DFT results

## Ga vacancy containing extra H near the interface of amorphous Al$_{2}$O$_{3}$ on amorphous InGaZnO$_{4}$, 2.2 Å into the amorphous InGaZnO4 from interface 1
HISS results
remark: one site in one model; includes a wider rearrangement of the stack; the passivant doesn't stay bonded at the defect; not checked against measurements
detachment energy of hydrogen as a free atom, with the charge state staying at 0: 4.34 eV

## CsCl-type MgRh (space group Pm-3m)
RPBE + Boltzmann transport results
remark: the same calculation in r2SCAN missed its lab check
electron mean free path λ at 295 K, from the ρλ product and the phonon-limited resistivity: 16.1 nm
current-weighted mean electron scattering length λ$_{mfp}$ at 295 K: 16.8 nm

## CF$_{3}$CH$_{2}$OH adsorbed on the hydroxylated (0001) surface of α-Al$_{2}$O$_{3}$, with 15.3 bridging OH groups per nm², coverage 0.73 per nm², intact
rev-vdW-DF2//r2SCAN+rVV10 results
remark: not checked against measurements
adsorption energy E$_{ads}$ (negative = exothermic): -0.82 eV

## formation of cyclo[CCCHCHCH]* and H* from cyclo[CCHCHCHCH]* on the Al$_{3}$Sc(111) facet with Al/Sc termination
rev-vdW-DF2 results
transition-state C–H bond length for the bond being broken: 1.64 Å
ν‡ (magnitude of the imaginary frequency, fixed slab): 1348 cm-1
transition-state net Bader charge of the adsorbate: -2.24 e
change in forward activation energy on including zero-point energy: -0.18 eV

## vacancy of Ge in unsupported monolayer GeS in the puckered phase
dielectric-dependent range-separated hybrid r2SCAN results
remark: one charge is never the lowest in HSE06 (negative U); such values missed their lab check
acceptor ionization energy (-/0): 2.10 eV
(-/0) level's depth below the conduction band minimum: 1.36 eV
vacuum-referenced (0/-1) charge transition level: -4.04 eV
(2-/-) level relative to the valence band maximum: 2.09 eV
(2-/-) level's depth below the conduction band minimum: 1.37 eV
vacuum-referenced (-1/-2) charge transition level: -4.05 eV

## two-atom system of uncharged H and Ag in free space, lowest electronic state found, relative to the separate atoms
scalar-relativistic ωB97M-V results
remark: not checked against measurements
energy relative to the separated atoms at R = 1.2 Å: -0.345 eV
energy relative to the separated atoms at R = 1.3 Å: -1.431 eV

## gaseous Zr(NMe2)(OH)2, name: (dimethylamido)dihydroxozirconium
ωB97M-V//ωB97X-D3(BJ) results
remark: not checked against measurements; more diffuse functions might bind the anion more
adiabatic electron affinity (EA_a): 0.17 eV
anion vertical detachment energy: 0.20 eV

## amorphous Si3N4 with 4.3 F and 4.3 NH per nm², etch step (*N)2SiF2 + HF(g) + NH3(g) → (*N)SiF3 + *NH + NH3(g) (HF breaking the Si-N back bond, with NH3 as the proton's relay; once the site has reacted with 1 HF), at the Si that starts bonded to F at 1.58, F at 1.58, N at 1.72 and N at 1.74 Å, whose 1.72 Å bond breaks, 1.16 nm² cell
RPBE//r2SCAN+rVV10 results
remark: r2SCAN+rVV10 missed its lab check on barriers; a higher saddle may lie on the way; its edge-sharing tetrahedra may be unusually reactive; one patch of a glass that a learned potential made; one site of one small amorphous model; the surface is metastable, as it has a lower form
ΔE$_{TS}$ vs. isolated reactants: 0.40 eV
backward barrier from the surface-bound products: 1.23 eV

## amorphous InGaZnO4, O atom (neighbours Ga at 1.88 Å (which has 4 O), Zn at 2.04 Å (4 O), In at 2.11 Å (5 O), Zn at 2.37 Å (4 O); 2.05 Å from the defect) at an O vacancy (charge +2; the missing O was bonded to 2 In and 2 Zn; nearest metals Zn at 2.1 Å, In at 2.3 Å, In at 2.4 Å, Zn at 2.6 Å and Ga at 3.2 Å)
r2SCAN with half a core hole results
remark: such values missed their lab check; a learned potential made the glass
chemical shift of the O K absorption edge onset vs. the same atom with the defect absent: -0.35 eV
O K-edge XANES centroid shift (same atom, with defect minus without): -0.51 eV

## gaseous SiH2(OEt), name: ethoxodihydridosilicon
binary-encounter-Bethe (BEB) theory on Hartree-Fock orbitals with an ωB97M-V threshold results
remark: not checked against measurements
⟨σ$_{ion}$ v⟩ for Maxwellian electrons at kT_e = 2 eV: 3.9e-16 m³/s
⟨σ$_{ion}$ v⟩ for Maxwellian electrons at kT_e = 3 eV: 2.5e-15 m³/s
⟨σ$_{ion}$ v⟩ for Maxwellian electrons at kT_e = 5 eV: 1.4e-14 m³/s
⟨σ$_{ion}$ v⟩ for Maxwellian electrons at kT_e = 10 eV: 7.2e-14 m³/s

## wurtzite GaN containing 33.3 at.% gadolinium relative to total cations, (0001) film at 0% biaxial strain, one quasi-random Ga32Gd16N48 cell
DFT (PBEsol) results
remark: not checked against measurements
static relative permittivity ε$_{r}$ normal to c at constant strain: 12.54
static relative permittivity ε$_{r}$ along c at constant strain: 15.79

## hydroxylated monoclinic ZrO2(-111), with 4.5 bridging OH per nm², reaction O-H* + Mo(PhEt)2 → O-Mo(PhEt)(PhEt·H)* (Mo(PhEt)2 = bis(ethylbenzene)molybdenum), 1.33 nm² cell
r2SCAN+rVV10 results
product-state length of the newly formed H–C bond: 1.09 Å
product-state length of the newly formed Mo–O bond: 2.09 Å

## gaseous LaEtCl, name: chloro(ethyl)lanthanum
ωB97M-V//ωB97X-D3(BJ) results
remark: not checked against measurements
adiabatic EA (anion rearranges during geometry optimization): 0.93 eV

## Ge dissolved interstitially in amorphous silicon nitride SiN:H with 20% H, mean over cells' lowest sites
r2SCAN+rVV10 on r2SCAN geometries results
remark: not checked against measurements; the glass is a bond-switching model; the guest binds to a flaw of the glass in some cells
(0/2+) level relative to the valence band maximum: 1.21 eV

## amorphous Ga-Zn mixed oxide with a molar Ga-to-Zn ratio of 1:5, O atom (bonded to 1 Ga and 2 Zn at 1.81 to 1.96 Å), defect-free, quenched sample 1
LAK on r2SCAN geometries results
remark: such values missed their lab check; a learned potential made the glass; the sign means little, as η is near 1
NQCC C_Q for ¹⁷O: -4.29 MHz

## a free-standing (10-10) film of 6 cation layers cut from wurtzite (P63mc) ZnO, 2×1 cell, with 5 H2O taken up on each face per 34 Å² cell
LDA on r2SCAN+rVV10 geometries results
remark: not checked against measurements
energy relative to bulk wurtzite (P63mc) and isolated H$_{2}$O at 0 K: -347.6 meV per cation

## Zr2Al (space group I4/mcm), r2SCAN structure
HSE06 + Boltzmann transport with a constant mean free path results
remark: the same calculation in r2SCAN missed its lab check
effective carrier density derived from the magnitude of the averaged Hall coefficient at 295 K: 7.27 ×10²² cm⁻³
carrier Hall mobility normalised to a mean free path of 1 nm at 295 K: 0.616 cm²/Vs

## amorphous TiO$_{2}$ with 4.1 OH nm⁻² after the reaction O-H* + MoCl$_{5}$ → O-MoCl$_{4}$* + HCl, H2 adsorbed, 1.46 nm² cell
HSE06-D3(BJ)//r2SCAN+rVV10 results
remark: not checked against measurements; one patch of a glass that a learned potential made
molecular adsorption energy, E(surface + molecule) − E(surface) − E(molecule): -0.12 eV

## α-GeTe (space group R3m), Ga on Ge's site, in the growth that favours it most, with chemical potentials relative to the elements of -0.83 eV for Ga and 0 eV for Ge
r2SCAN+rVV10 with HSE06 band edges + a hydrogenic model with r2SCAN's band mass results
remark: not checked against measurements
defect formation energy at the valence band maximum (q = 0): 0.78 eV

## zincblende zinc telluride, substitutional Li on the Zn site
r2SCAN+rVV10 with HSE06 band edges results
remark: this method missed its lab check
highest stable charge state: 0.00 e
lowest stable net charge: -1 e

## loss of one H atom from adsorbed CH$_{3}$OH to the Rh(111) surface, leaving CH$_{2}$OH* and H*
RPBE//rev-vdW-DF2 results
remark: not checked against measurements
ΔE$_{rxn}$ (species adsorbed separately): 0.12 eV

## In-Ga-Zn oxide (amorphous, 1:1:2 metal atomic ratio), In atom (with a share of the trapped electrons; neighbours O at 2.14, 2.17, 2.34 and 2.45 Å; nearest metal Zn at 2.62 Å; 1.8 Å from the defect) at an O vacancy (charge 0; the missing O was bonded to 2 In and 2 Zn; nearest metals Zn at 1.7 Å, In at 1.8 Å, In at 2.5 Å, Zn at 2.6 Å and Zn at 3.5 Å)
HSE06 on r2SCAN geometries results
remark: such values missed their lab check, which had only other elements; a learned potential made the glass
indium-115 quadrupolar coupling C_Q: -370 MHz
η$_{Q}$: 0.72

## InAs (space group F-43m), coherent twin boundary on (111), a rotation twin, under 3% compressive strain along the plane's normal, counting the work against that constant stress, repeated every 34 Å
r2SCAN meta-GGA results
remark: not checked against measurements; a shift away from the gap comes only from the repetition
calculated band-gap shrinkage: 0.011 eV
valence-band offset relative to the perfect crystal (positive when the edge is higher): 0.015 eV
CBM shift relative to the perfect crystal: 0.004 eV

## amorphous In-Ga mixed oxide with a molar In-to-Ga ratio of 2:1, O atom (bonded to 3 In and 1 Ga at 1.90 to 2.52 Å), defect-free, quenched sample 2
HSE06 on r2SCAN geometries results
remark: such values missed their lab check; a learned potential made the glass
NQCC C_Q for ¹⁷O: -2.72 MHz